Calculated properties

PBEsol predicts that Ga1 Ir3 Sc2 (space group R-3m, no. 166) (remark: without LO-TO splitting) has a highest zone-center phonon frequency of 332 cm⁻¹.

PBEsol gives B1 Ni1 Ta1 (space group Cmcm, no. 63) a resistivity at 300 K of 19.8 μΩ cm.